DFT results

crystal	space group	system	functional	remark	result	lab value
W6RhPt	No. 123	Ga_Pt center, 1 in 4	DFT (PBE)	doubtful: it includes the strain energy of another functional's geometry	substitutional energy 0.6 eV	-
ordered W0.5Mo0.5Se2	No. 51	nanosheet, 1 layer	PBE+D3(BJ)	doubtful	effective mass of electrons 0.68 m₀	-
Li4Mg2PbSn	No. 166	-	DFT (PBEsol)	-	DOS near EF (about ±0.4 eV) 0.226 states/eV per atom	-
TaVSn4S2Se10	-	nanosheet	DFT (PBEsol)	doubtful	work function 5.7 eV	-
wurtzite GaAs	No. 186	(11-20) surface plane, 8.1 Å film	HSE06@PBE	-	valence band maximum below the vacuum level 5.5 eV	GaAs (F-43m): ionisation energy = 5.5 eV (sum of gap and electron affinity)
GdCo3Ni2	No. 65	-	DFT (PBEsol)	not the ground state	DOS near EF (about ±0.4 eV) 1.367 states/eV per atom; spin polarization P close to the Fermi level -59.06 %; largest atomic spin magnetic moment 6.802 μB	-
InAl2P2As	Imm2	-	DFT (PBEsol)	-	heat of formation -0.4 eV/atom	-
VGe2	No. 180	(0001) surface plane, 8.8 Å film	DFT-LDA	doubtful	work function 4.5 eV	-
Lu2Fe3NiB4C2	C222	-	DFT-LDA	-	ρ 8.801 g/cm^3; mean nearest-neighbour (NN) spacing 1.826 Å; a 4.769 Å; length of lattice vector b 10.67 Å; lattice parameter c 4.771 Å; Ni–neighbour distance averaged over the 4 closest atoms 2.059 Å	-
ordered In0.5Ga0.25Al0.25As	No. 25	-	DFT (PBE)	-	average volume per atom 26 A^3/atom	-
TlInClBr	No. 99	-	DFT (PBE)	-	average volume per atom 32 A^3/atom	-
ZrTiSi2	Pmc21	(010) surface, 10.2 Å film	SevenNet-0 (machine-learned potential)	-	γ_surf 2.0 J/m2	-
CaZn2AsBi	P3m1	neutral Zn vacancy (4-fold site), 30-atom cell, from the pure elements	PET-MAD-S 1.6 (machine-learned potential)	-	energy of formation 0.6 eV	-
diamond cubic Si	Fd-3m	(001) surface, 8.2 Å film, hydrogen-capped	DFT (PBEsol)	-	valence band maximum below the vacuum level 5.1 eV	-
VSSe	No. 186	nanosheet, 1 layer	PBE+D3(BJ)	-	largest atomic spin magnetic moment 0.860 μB; DOS near EF (about ±0.2 eV) 0.300 states/eV per atom; spin polarization P close to the Fermi level -8.02 %	-
Ba2Mn2OSe2F2	I4/mmm	(100) surface, 6.4 Å film	AM05	-	net magnetization 0.9 Bohr magnetons per atom	-
ordered GaP0.5As0.5	No. 115	-	DFT (PBEsol)	-	a 3.924 Å; lattice parameter c 11.09 Å; ρ 4.774 g/cm^3; mean nearest-neighbour (NN) spacing 2.394 Å; shortest interatomic distance 2.372 Å	-
Sn2PbSeTe2	No. 156	(11-20) surface plane, 8.8 Å film	HSE06@PBE	-	E_vac − E_CBM 3.7 eV	-
Hf2ZrCN2	I4/mmm	neutral N vacancy, 30-atom cell, from the pure elements	DFT (PBE)	-	energy of formation 3.4 eV	-
TaC	-	(11-20) film, about 8 Å thick, with V for the outermost Ta	DFT (PBE)	doubtful	DOS near EF (about ±0.2 eV) 0.389 states/eV per atom	-
SiC	No. 187	nanosheet, 2 layers	DFT-LDA	-	calculated lowest direct band-gap energy E_dir 1.968 eV	bulk SiC (3C, F-43m): smallest direct gap = 6.0 eV (298 K)
Rh2Al9	No. 14	(0 0 1) surface plane, 4.3 Å film	DFT (PBEsol)	-	γ_surf 1.7 J/m2	-
H4NBr phase IV	-	(1 1 0) surface plane, 11.2 Å film	TPSS	-	E_vac − E_CBM 1.6 eV	-
ordered Na3OBr0.5Cl0.5	No. 225	Se_Cl center, 1 in 4	DFT (PBE)	-	total spin moment ms of the cell 1 μB; largest atomic spin magnetic moment 0.215 μB	-
alpha-PbO2-type SnO2	Pbcn	(100) surface, 9.6 Å film	HSE06@PBE	-	valence band maximum below the vacuum level 9.3 eV	SnO2 (P42/mnm): ionisation energy = 8.6 eV
WMoC	No. 33	-	MACE-MPA-0 (machine-learned potential)	-	compression modulus 338 GPa	-
GaN	-	(110) film, about 8 Å thick	HSE06@PBE	-	valence band maximum below the vacuum level 6.6 eV	-
Fe4Co	I4/mmm	(001) surface, 21.1 Å film	DFT (PBEsol)	-	net magnetization 2.4 Bohr magnetons per atom	-
cubic BaSnO3	No. 221	Ca_Ba center, 1 in 8	DFT (PBEsol)	-	a 4.123 Å; mean dopant–neighbour distance over the 12 closest atoms 2.879 Å; volume change per atom -0.861 %	-
L12 AuCu3	Pm-3m	(111) surface, 4.4 Å film	PBE+D3(BJ)	-	work function 5.0 eV	-
Al3Nb3N8	P-6	-	SevenNet-l3i5 (machine-learned potential)	-	average volume per atom 14 A^3/atom	-
Si2CGe	Pmn21	(100) surface, 6.7 Å film	DFT (PBEsol)	-	valence band maximum below the vacuum level 4.9 eV	-